First-principles data

compound  space group  case  method  remark  result
tetragonal URuSb₂  P4/nmm  -  DFT (r2SCAN)  -  inverse absorption coefficient α⁻¹ at 30.4 nm from time-dependent density functional theory 21.7 nm; inverse absorption coefficient α⁻¹ at 58.4 nm from time-dependent density functional theory 19.5 nm; TDDFT reflectance at 30.4 nm 0.53 %; TDDFT reflectance at 58.4 nm 3.3 %
orthorhombic AlSiCN  Pmn2₁  (110) face  DFT (r2SCAN)  -  surface energy per unit area 2.47 J/m²
Cu2BeSiTe4  I-42m  temperature: 300, mass of: Be, mass: 65.4  Boltzmann equation in r2SCAN, with Be's mass set to 65.4  -  κ_l,avg (300 K, BTE, r2SCAN, mass of one element modified) 11.03 W/(m·K); largest principal value of the r2SCAN BTE lattice thermal conductivity tensor at room temperature with the mass of one element artificially altered 12.04 W/(m·K); r2SCAN BTE phonon thermal conductivity κ_ph in the direction of poorest heat conduction at room temperature, with one element assigned a different mass 9.01 W/(m·K); lattice thermal conductivity anisotropy κ_max/κ_min at room temperature with one element's mass changed (BTE, r2SCAN) 1.34; isotopically pure average lattice thermal conductivity at room temperature (r2SCAN, BTE, one element's mass changed) 11.37 W/(m·K); average frequency-normalised phonon broadening at room temperature from Boltzmann transport in r2SCAN with a modified mass for one element 0.79 %
monoclinic GaAlTe₃  Cc  -  DD-r2SCANH with spin-orbit coupling  -  computed bandgap 1.41 eV
ilmenite-type LiNbO₃  R3̄  temperature: 300, mass of: Li, mass: 23.0  Boltzmann equation in r2SCAN, with Li's mass set to 23  -  average frequency-normalised phonon broadening at room temperature from Boltzmann transport in r2SCAN with a modified mass for one element 8.34 %
orthorhombic RuIr₂  Immm  -  r2SCAN, Reuss's bound at 300 K  -  bulk modulus (Reuss bound) at room temperature calculated with r²SCAN 353.6 GPa
orthorhombic Sc₂TeSe₂  Immm  -  r2SCAN+rVV10  -  mean atomic volume 26.6 A^3/atom
scheelite-type KTcO₄  -  -  hybrid DFT (HSE06)  -  computed bandgap 5.02 eV
monoclinic SbO(PO₄)  C2/c  -  DFT (r2SCAN)  -  largest principal value of the r2SCAN BTE lattice thermal conductivity tensor at room temperature 8.98 W/(m·K)
SnGeSe2  R3m  -  vdW-DF-cx  -  E_f -0.34 eV per atom
CeFe2GeC  Cmcm  -  DFT (r2SCAN)  -  ρλ product 180.7 10⁻¹⁶ Ω m²; ρ_0λ along the optimal transport axis 138.6 10⁻¹⁶ Ω m²; ρλ along the worst axis 310.9 10⁻¹⁶ Ω m²; current spin polarisation (positive for majority spin) 0.00 %
Mg2NiWO6  R3  -  r2SCAN+U+rVV10  -  magnetization M 0.00 Bohr magnetons per atom
monoclinic Ti₂VO₅  C2/c  -  r2SCAN+U  without LO-TO splitting  maximum zone-center phonon frequency (no LO-TO splitting) 722 cm-1
rhombohedral Ti₂CN  R3̄m  -  DFT-PBEsol  -  square-wire resistivity ρ (w = 8 nm, T = 300 K) 23.3 uOhm cm
monoclinic Cu₂Ta₄O₁₁  C2/c  -  Boltzmann equation in r2SCAN  -  r2SCAN BTE coherent share of κ_lat at room temperature 47.53 %; r2SCAN anisotropy ratio (max/min) of the lattice thermal conductivity κ_L at room temperature 1.71; lattice thermal conductivity along the least conductive direction at room temperature (r2SCAN) 1.25 W/(m·K); r2SCAN average phonon linewidth-to-frequency ratio at room temperature 6.9 %; direction-averaged lattice contribution to the thermal conductivity at room temperature from Boltzmann transport theory at the r2SCAN level 1.56 W/(m·K)
triclinic Pt₄Cu₅Al  P1̄  -  DFT (r2SCAN)  -  mean atomic volume 13.2 A^3/atom